With DD-RSH-CAM, we obtain for F at the O position (FO) (5-fold site) in CrLiO4Rb (P31c) (12.5% F doping) a cell spin magnetic moment of 1 μB.

Calculations on Sn substituting for As in BaZrAs2O8 (P-3) (1 in 6) with r²SCAN yield a cell spin magnetic moment of 1 μB and a maximum site-projected spin moment of 0.752 μB.

Calculations on Bi at the Ti position (BiTi) in Mg2O4Ti (Pbam) (on 1 of 4 sublattice sites) with r²SCAN (remark: doubtful) yield a cell spin magnetic moment of 0.500 μB and a maximum site-projected spin moment of 0.082 μB.

With r²SCAN, we obtain for Pb at the In position (PbIn) (next to 1 As and 3 P) in As5Ga4In2P (P3m1) (on 1 of 8 sublattice sites) (remark: doubtful: the moment doesn't fit the electron count, so bands are partly filled on this k-mesh) a cell spin magnetic moment of 0.556 μB and a maximum site-projected spin moment of 0.081 μB.

Calculations on Fe at the Mo position (FeMo) (site 4 of 4) in Mo2S3Te (Pmm2) (on 1 of 8 sublattice sites) with vdW-DF-C09 (remark: doubtful) yield a cell spin magnetic moment of 2.045 μB.

With r2SCAN+rVV10, we obtain for Bi at the Se position (BiSe) (site 3 of 3) in Cs2La2SSe3 (P3m1) (on 1 of 12 sublattice sites) a cell spin magnetic moment of 1 μB and a maximum site-projected spin moment of 0.509 μB.

With r2SCAN+D3(BJ), we obtain for Ag at the Ge position (AgGe) in orthorhombic CuGeO3 (on 1 of 8 sublattice sites) (remark: not the ground state) a cell spin magnetic moment of 5 μB and a maximum site-projected spin moment of 0.698 μB.

With HSE, we obtain for Co at the Fe position (CoFe) in Fe2Se2Tl (I4/mmm) (on 1 of 10 sublattice sites) a cell spin magnetic moment of 34 μB and a maximum site-projected spin moment of 3.423 μB.